Simulation summary

Q: What does r2SCAN+U give for Ca2MnPtO6 in C2/m, no. 12?
A: The mean Ca Bader volume is 11.2 Å3, the mean Mn Bader volume is 6.7 Å3, the mean Pt Bader volume is 12.2 Å3 and the mean O Bader volume is 11.5 Å3.

Task: estimate the DFT (r2SCAN) result for CaC2 in C2/m, no. 12.
Answer: mean Ca Bader volume 13.0 Å3 and mean C Bader volume 17.4 Å3

Q: What does r2SCAN+U give for Co2Mn3Ti(PO4)6 in P1, no. 1?
A: The mean Co Bader volume is 10.8 Å3, the mean Mn Bader volume is 7.4 Å3, the mean Ti Bader volume is 6.7 Å3, the mean P Bader volume is 2.8 Å3 and the mean O Bader volume is 14.9 Å3.

Task: estimate the r2SCAN+rVV10 result for FrAgThS3 in Cmcm, no. 63.
Answer: mean Fr Bader volume 40.9 Å3, mean Ag Bader volume 20.0 Å3, mean Th Bader volume 20.7 Å3 and mean S Bader volume 30.9 Å3

Q: What does r2SCAN+U give for KHgUBr6 in P-31c, no. 163?
A: The mean K Bader volume is 23.5 Å3, the mean Hg Bader volume is 42.5 Å3, the mean U Bader volume is 18.9 Å3 and the mean Br Bader volume is 42.2 Å3.

Task: estimate the DFT (r2SCAN) result for Ti5Pt2C3 in R-3m.
Answer: mean Ti Bader volume 8.6 Å3, mean Pt Bader volume 22.2 Å3 and mean C Bader volume 12.5 Å3

Task: estimate the DFT (r2SCAN) result for Ta2Ru3Ge in P4/mmm, no. 123.
Answer: mean Ta Bader volume 13.3 Å3, mean Ru Bader volume 16.9 Å3 and mean Ge Bader volume 12.4 Å3

Q: What does DFT (r2SCAN) give for LiCuZn6 in Pmm2, no. 25?
A: The mean Li Bader volume is 3.2 Å3, the mean Cu Bader volume is 13.4 Å3 and the mean Zn Bader volume is 15.1 Å3.

Q: What does DFT (r2SCAN) give for RuRh6Pt in P4/mmm, no. 123?
A: The mean Ru Bader volume is 13.4 Å3, the mean Rh Bader volume is 13.6 Å3 and the mean Pt Bader volume is 15.9 Å3.

Task: estimate the DFT (r2SCAN) result for ZrIr3B2 in P6/mmm, no. 191.
Answer: mean Zr Bader volume 13.8 Å3, mean Ir Bader volume 16.9 Å3 and mean B Bader volume 6.5 Å3

Q: What does DFT (r2SCAN) give for Ag2Sb2S5 in P-1, no. 2?
A: The mean Ag Bader volume is 22.0 Å3, the mean Sb Bader volume is 22.5 Å3 and the mean S Bader volume is 26.2 Å3.

Q: What does DFT (r2SCAN) give for Ba2RhPd3As4 in P-4m2, no. 115?
A: The mean Ba Bader volume is 24.2 Å3, the mean Rh Bader volume is 20.0 Å3, the mean Pd Bader volume is 19.7 Å3 and the mean As Bader volume is 20.6 Å3.

Q: What does r2SCAN+rVV10 give for CaN2Br2 in C2/m, no. 12?
A: The mean Ca Bader volume is 13.7 Å3, the mean N Bader volume is 19.6 Å3 and the mean Br Bader volume is 41.5 Å3.

Q: What does r2SCAN+U+rVV10 give for FeH10C8O12 in P-1, no. 2?
A: The mean Fe Bader volume is 9.5 Å3, the mean H Bader volume is 1.5 Å3, the mean C Bader volume is 7.3 Å3 and the mean O Bader volume is 16.2 Å3.

Q: What does r2SCAN+rVV10 give for Zr3SbS8 in R-3m?
A: The mean Zr Bader volume is 12.4 Å3, the mean Sb Bader volume is 16.3 Å3 and the mean S Bader volume is 28.7 Å3.

Q: What does DFT (r2SCAN) give for Lu2Zn17 in R-3m, no. 166?
A: The mean Lu Bader volume is 16.0 Å3 and the mean Zn Bader volume is 15.1 Å3.

Task: estimate the r2SCAN+U result for CrMoF6 in R-3.
Answer: mean Cr Bader volume 7.4 Å3, mean Mo Bader volume 12.7 Å3 and mean F Bader volume 13.8 Å3

Q: What does DFT (r2SCAN) give for K5Pb24 in I-43m, no. 217?
A: The mean K Bader volume is 22.8 Å3 and the mean Pb Bader volume is 35.5 Å3.

Task: estimate the DFT (r2SCAN) result for Sr2Rh3ZnGa4 in P-4m2, no. 115.
Answer: mean Sr Bader volume 18.0 Å3, mean Rh Bader volume 23.6 Å3, mean Zn Bader volume 17.1 Å3 and mean Ga Bader volume 17.2 Å3

Task: estimate the DFT (r2SCAN) result for SrRhZn in Pnma, no. 62.
Answer: mean Sr Bader volume 18.5 Å3, mean Rh Bader volume 26.6 Å3 and mean Zn Bader volume 18.1 Å3

Task: estimate the DFT (r2SCAN) result for Sc2TiGaN in P4/mmm, no. 123.
Answer: mean Sc Bader volume 11.2 Å3, mean Ti Bader volume 13.0 Å3, mean Ga Bader volume 30.1 Å3 and mean N Bader volume 13.2 Å3

Task: estimate the DFT (r2SCAN) result for YWO4Br in C2/m.
Answer: mean Y Bader volume 12.8 Å3, mean W Bader volume 11.3 Å3, mean O Bader volume 16.3 Å3 and mean Br Bader volume 35.7 Å3

Q: What does DFT (r2SCAN) give for MnGa2Se4 in I-42m?
A: The mean Mn Bader volume is 15.4 Å3, the mean Ga Bader volume is 14.6 Å3 and the mean Se Bader volume is 32.5 Å3.

Q: What does DFT (r2SCAN) give for Li3FeH7 in Cm?
A: The mean Li Bader volume is 3.5 Å3, the mean Fe Bader volume is 10.7 Å3 and the mean H Bader volume is 7.7 Å3.